Simulation summary

We ran r²SCAN on a (0 0 1) slab of monoclinic ordered Ga0.75Al0.25N in Pm (outermost layer GaN, subsurface GaN and AlN and, on the other side, outermost layer GaN, subsurface AlN) and found that its mean surface excess energy per unit area is 1.89 J m⁻², its occupied surface-state level above the bulk VBM is 0.18 eV, its energy separation of unfilled surface states below the conduction-band bottom is 0.30 eV and its isotropic part of the mean tensile surface stress is -1.5 N/m. When the (001) surface of CoNi3 in Pmmm (ending in Ni over Co and, on the other side, ending in Ni over Ni and Co) is calculated with r²SCAN, the mean surface excess energy per unit area is 2.56 J m⁻² and the isotropic part of the mean tensile surface stress is 1.8 N/m. We ran r²SCAN on a (10-11) slab of hexagonal tantalum aluminum carbide Ta5Al3C in P63/mcm (outermost layer half a layer of TaAl, subsurface TaAl and TaAl and, on the other side, outermost layer half a layer of TaAl, subsurface Ta2C) and found that its mean surface excess energy per unit area is 2.71 J m⁻² and its isotropic part of the mean tensile surface stress is 2.4 N/m. We ran r²SCAN on a (0 0 1) slab of Ti3P-type La3Ge in P42/n (outermost layer 2 La, subsurface La, La, LaGe, LaGe, La, La, 2 La and Ge and, on the other side, outermost layer LaGe, subsurface La) and found that its mean surface excess energy per unit area is 0.87 J m⁻² and its isotropic part of the mean tensile surface stress is 0.7 N/m. We ran r²SCAN on a (1 1 0) slab of monoclinic niobium oxide Nb6O in C2/m (outermost layer half a layer of Nb, subsurface O and, on the other side, outermost layer half a layer of Nb, subsurface Nb and Nb) and found that its mean surface excess energy per unit area is 2.51 J m⁻² and its isotropic part of the mean tensile surface stress is 1.9 N/m. We ran r2SCAN+rVV10 on a (10-116) slab of rhombohedral ordered ZnTe0.25Se0.75 in R3m (outermost layer Zn4TeSe3, subsurface Zn4TeSe3) and found that its mean surface excess energy per unit area is 0.49 J m⁻² and its isotropic part of the mean tensile surface stress is 0.4 N/m. We ran r²SCAN on a (0001) slab of trigonal titanium silicide Ti10Si7 in P-31m (outermost layer 2 Ti, subsurface 3 Ti and, on the other side, outermost layer 3 Ti, subsurface 3 Si) and found that its mean surface excess energy per unit area is 1.98 J m⁻² and its isotropic part of the mean tensile surface stress is 0.7 N/m. When a (11-20) slab of hexagonal barium magnesium silicide Ba5Mg18Si13 in P-62m (outermost layer Ba2Si, subsurface 2 Mg and, on the other side, outermost layer 2 Mg, subsurface 2 Ba) is calculated with r²SCAN, the mean surface excess energy per unit area is 0.82 J m⁻² and the isotropic part of the mean tensile surface stress is 1.0 N/m. When the (111) surface of InOF in Fddd (ending in half a plane of F over In) is calculated with r²SCAN, the mean surface excess energy per unit area is 0.98 J m⁻² and the isotropic part of the mean tensile surface stress is 1.2 N/m. We ran r²SCAN on a (1 1 0) slab of monoclinic K2B12F12 in C2/c (outermost layer 2 F (out of 3 F), subsurface half a layer of K, F (out of 3 F) and 2 B) and found that its mean surface excess energy per unit area is 0.15 J m⁻², its occupied surface-state level above the bulk VBM is 0.30 eV and its isotropic part of the mean tensile surface stress is -0.2 N/m. When a (0001) slab of rhombohedral Cr2Se3 (outermost layer Cr, subsurface 3 Se and, on the other side, outermost layer 3 Se, subsurface Cr) is calculated with r²SCAN, the mean surface excess energy per unit area is 0.72 J m⁻² and the isotropic part of the mean tensile surface stress is 0.3 N/m. When a (1 1 0) slab of orthorhombic copper rhodium tin sulfide CuRhSnS4 in Imma (outermost layer half a layer of Cu, subsurface S) is calculated with r²SCAN, the mean surface excess energy per unit area is 0.65 J m⁻², the energy separation of unfilled surface states below the conduction-band bottom is 0.11 eV and the isotropic part of the mean tensile surface stress is 0.2 N/m. When a (1 1 0) slab of orthorhombic strontium niobium oxide SrNb8O14 in Pbam (outermost layer half a layer of Sr2O2, subsurface Nb) is calculated with r²SCAN, the mean surface excess energy per unit area is 1.36 J m⁻² and the isotropic part of the mean tensile surface stress is -0.7 N/m. When a (1 1 1) slab of cubic Pa-Pt compound PaPt5 in F-43m (outermost layer Pt, subsurface Pt and Pa and, on the other side, outermost layer 3 Pt, subsurface Pa) is calculated with r²SCAN, the mean surface excess energy per unit area is 1.82 J m⁻² and the isotropic part of the mean tensile surface stress is 0.2 N/m. We ran r²SCAN on the (10-10) surface of BaSn3O4 in P-62c (ending in Sn over 2 O and, on the other side, ending in Sn over BaO) and found that its mean surface excess energy per unit area is 0.39 J m⁻² and its isotropic part of the mean tensile surface stress is 0.1 N/m. When a (0 1 1) slab of orthorhombic magnesium titanium nitride MgTi4N5 in Immm (outermost layer N, subsurface Ti, N, Ti, N, Ti, N and Ti and, on the other side, outermost layer Mg, subsurface N) is calculated with r²SCAN, the mean surface excess energy per unit area is 1.92 J m⁻² and the isotropic part of the mean tensile surface stress is 2.1 N/m. When a (10-11) slab of rhombohedral zirconium cobalt boride ZrCo3B2 in R-3m (outermost layer Co, subsurface 2 B and, on the other side, outermost layer 2 B, subsurface Zr) is calculated with r²SCAN, the mean surface excess energy per unit area is 2.92 J m⁻² and the isotropic part of the mean tensile surface stress is 2.9 N/m. We ran r²SCAN on the (011) surface of CaCuRhO4 in Imma (ending in O over 2 O and, on the other side, ending in O over Cu2Rh) and found that its mean surface excess energy per unit area is 1.49 J m⁻² and its isotropic part of the mean tensile surface stress is -0.2 N/m. We ran r²SCAN on the (101) surface of GaAlTeO6 in P42nm (ending in O over Al and, on the other side, ending in O over Ga, O, O and Te) and found that its mean surface excess energy per unit area is 1.36 J m⁻² and its isotropic part of the mean tensile surface stress is -0.7 N/m. When a (1 1 1) slab of cubic yttrium indium oxide Y6In2O in Fm-3m (outermost layer O, subsurface Y3In and, on the other side, outermost layer Y3In, subsurface Y3In) is calculated with r²SCAN, the mean surface excess energy per unit area is 0.89 J m⁻² and the isotropic part of the mean tensile surface stress is 0.2 N/m. We ran r²SCAN on a (0 3 1) slab of orthorhombic Y3Mg2RhIr2In in Amm2 (outermost layer MgIn, subsurface RhIr2 and, on the other side, outermost layer Mg, subsurface 2 Y) and found that its mean surface excess energy per unit area is 1.23 J m⁻² and its isotropic part of the mean tensile surface stress is 1.9 N/m. We ran r²SCAN on a (0 0 1) slab of orthorhombic lanthanum nickel copper germanide La2NiCuGe4 in Amm2 (outermost layer half a layer of Ge, subsurface Ge and La and, on the other side, outermost layer half a layer of Ge, subsurface La) and found that its mean surface excess energy per unit area is 1.43 J m⁻² and its isotropic part of the mean tensile surface stress is 0.4 N/m. We ran r2SCAN+rVV10 on a (0 0 1) slab of monoclinic ordered Mg0.5Cd0.5Te in Pm (outermost layer half a layer of Cd, subsurface 2 Te) and found that its mean surface excess energy per unit area is 0.53 J m⁻² and its isotropic part of the mean tensile surface stress is 0.4 N/m. We ran r²SCAN on the (010) surface of orthorhombic SrPbO3 in Pnma (ending in half a plane of O over Pb and, on the other side, ending in half a plane of O over SrO) and found that its mean surface excess energy per unit area is 0.97 J m⁻², its occupied surface-state level above the bulk VBM is 0.97 eV and its isotropic part of the mean tensile surface stress is 0.4 N/m.